Computed values

Compound & Symmetry & System & Theory & Result \\
\hline
MnFe2Al & Immm, orthorhombic & Pb_Al center, biaxially strained by +0.75% in the (100) plane ({110} in cubic notation), substituted fraction 1/8 & PBEsol & length of lattice vector a 4.001 Å; unit cell dimension b 3.990 Å; c 5.628 Å; ⟨d⟩ from the doped site to its 8 NNs 2.541 Å; volume change per atom 1.429 % \\
ordered InGa0.5Al0.5O3 & P-6m2, hexagonal & Cd_In center, 1-in-6 replacement & PBEsol & length of lattice vector a 3.297 Å; c 11.98 Å; ⟨d⟩ from the doped site to its 6 NNs 2.261 Å; volume change per atom 0.638 % \\
Zr2IrAuSn2 & R3m, rhombohedral & - & PBEsol & length of lattice vector a 4.509 Å; c 22.02 Å; theoretical density 10.39 g/cm3; nearest-neighbor distance averaged over all atoms 2.704 Å; shortest interatomic distance 2.625 Å \\
ordered Hf0.25Zr0.75C & Pm-3m, cubic & Nb_Hf center, 1-in-4 replacement & PBEsol & length of lattice vector a 4.643 Å; ⟨d⟩ from the doped site to its 6 NNs 2.288 Å; volume change per atom -0.748 % \\
Cs3ScV2O8 & P-3m1 & - & PBE & length of lattice vector a 5.974 Å; c 8.472 Å; theoretical density 4.272 g/cm3; nearest-neighbor distance averaged over all atoms 2.064 Å; mean Cs–neighbor distance (7 nearest neighbors) 3.235 Å \\
ordered Sn0.25Ge0.125Si0.625 & R3m, rhombohedral & P_Si center (site 5 of 5), 1-in-20 replacement & PBE & length of lattice vector a 4.105 Å; c 40.16 Å; ⟨d⟩ from the doped site to its 4 NNs 2.521 Å; volume change per atom 0.074 % \\
Hf2Ta3C5 & R-3m, rhombohedral & O_C center (site 2 of 3), with 6.67% oxygen & r²SCAN & length of lattice vector a 3.207 Å; c 39.20 Å; ⟨d⟩ from the doped site to its 6 NNs 2.383 Å; volume change per atom 0.276 % \\
WSeS & P-6m2, hexagonal & - & PBE+D3(BJ) & length of lattice vector a 3.215 Å; c 24.94 Å \\
PbI2 & - & sheet & PBEsol & length of lattice vector a 4.539 Å; vertical height h between the lowest and highest atoms 3.728 Å \\
GeSi11 & P1, triclinic & As_Si center (site 4 of 6), 1-in-33 replacement & PBE & length of lattice vector a 5.487 Å; unit cell dimension b 6.734 Å; c 7.797 Å; ⟨d⟩ from the doped site to its 4 NNs 2.451 Å; volume change per atom 0.063 % \\
8H-ZnS & P63mc & N substituting for S (site 4 of 4), 12.5% N & PBEsol & length of lattice vector a 3.738 Å; c 24.48 Å; ⟨d⟩ from the doped site to its 4 NNs 2.287 Å; volume change per atom -3.435 % \\
ordered Hf0.5Zr0.5N & Pmma, orthorhombic & O_N center (next to 4 Hf and 2 Zr), 1-in-16 replacement & PBEsol & length of lattice vector a 5.419 Å; unit cell dimension b 3.143 Å; c 5.442 Å; ⟨d⟩ from the doped site to its 6 NNs 2.306 Å; volume change per atom 0.049 % \\